Computed values

compound; symmetry; system; method; near-Fermi-level density of states (DOS, window half-width ≈ 0.4 eV) [states/eV per atom]
ZrPt2Se4Te2; P3m1; Sc substituting for Zr, 1 in 4; r2SCAN+D3(BJ); 0.159